DFT results

florenskyite (FeTiP), double counting: fixed, bands: r2scan, kelvin: 600 by r²SCAN+DMFT at 600 K with a fixed double counting -> minimum of the magnetic-ion character at the VBM and at the CBM (DMFT, 0 if gapless or if the gap is set by a wide band) 0.00 %
Nb2TaSe5 (C2/m, No. 12) by r²SCAN+rVV10 -> max. atomic moment 0.73 Bohr magnetons, volume magnetization μ_0M 0.00 T, unsigned degree of spin polarisation at E_F 0.00 %, lowest energy among non-FM spin configurations, referenced to FM -32 meV per magnetic atom
LaF (C2, No. 5) by r2SCAN -> calculated density 6.04 g/cm3, energy above the lowest-energy combination of other phases 33 meV/atom, cohesive energy per atom 5.38 eV/atom, N(E_F) 0.36 per eV per atom
GaPtSi2 (C2/m, No. 12) by r2SCAN -> net magnetic moment μ 0.0 μB/atom
MnZrP2S (P21/m, No. 11) by r²SCAN+rVV10 -> max. atomic moment 3.76 Bohr magnetons, volume magnetization μ_0M 0.00 T, unsigned degree of spin polarisation at E_F 0.00 %, lowest energy among non-FM spin configurations, referenced to FM -87 meV per magnetic atom
NbHgSe3 (C2, No. 5) by r²SCAN+rVV10 -> net magnetic moment μ 0.0 μB/atom
Rh4CoFe3 (Im-3m, No. 229) by r2SCAN -> net magnetic moment μ 2.0 μB/atom
Na3As-type Li3P by diffusion Monte Carlo on cohesion (with LDA's fixed nodes) -> atomisation energy per atom calculated with diffusion QMC 2.86 eV/atom
Th2CrMnS6 (P21/c, No. 14) by HSE06 -> calculated energy band gap 1.9 eV
ZrAs2O5 (P-1, No. 2) by r²SCAN+rVV10 -> net magnetic moment μ 0.0 μB/atom
CsScGeSe4 (I-4) by G0W0 with the Bethe-Salpeter equation (from r²SCAN) -> lowest G₀W₀-BSE excitation energy at Q = 0 3.06 eV, calculated E_b of the optical-gap exciton 0.94 eV
WIn2O7 (I4/m, No. 87) by r²SCAN+rVV10 -> max. atomic moment 0.58 Bohr magnetons, volume magnetization μ_0M 0.00 T, lowest energy among non-FM spin configurations, referenced to FM -1 meV per magnetic atom
ReInS3 (P-1, No. 2) by r²SCAN+rVV10 -> volume 22 Å³/atom
Nb2RuO6 (Pbcn, No. 60) by r²SCAN+U -> volume 11 Å³/atom
RuFe2P4 (Pmn21, No. 31) by r²SCAN+rVV10 -> heat of formation -0.5 eV/atom
Zr2HfN4 (Cmc21, No. 36) by r2SCAN -> volume 12 Å³/atom
Bi2SnBe (P4/nmm, No. 129) by r²SCAN+rVV10 -> calculated density 8.45 g/cm3, energy above the lowest-energy combination of other phases 283 meV/atom, cohesive energy per atom 2.83 eV/atom, N(E_F) 0.42 per eV per atom
Ba2Cs2Te3 (I4/mmm, No. 139) by r2SCAN -> ε_∞ (r2SCAN) 4.27
Co2BeGe (P-6m2) by r2SCAN -> net magnetic moment μ 0.0 μB/atom
NiBi2SrSe5 (Cmcm, No. 63) by r2SCAN -> heat of formation -0.8 eV/atom
AuHgTe2 (C2/m, No. 12) by r²SCAN+rVV10 -> bulk modulus 34 GPa
PdRh2Nb (R-3m, No. 166) by r2SCAN -> net magnetic moment μ 0.0 μB/atom
MgCO3·5H2O (P-1, No. 2) by r²SCAN+rVV10 -> rigidity modulus 15.9 GPa, tensile modulus 39.6 GPa
Zn2Mn3Ge5 (Cmcm, No. 63) by r2SCAN -> calculated density 6.10 g/cm3, energy above the lowest-energy combination of other phases 107 meV/atom, cohesive energy per atom 3.19 eV/atom, N(E_F) 0.32 per eV per atom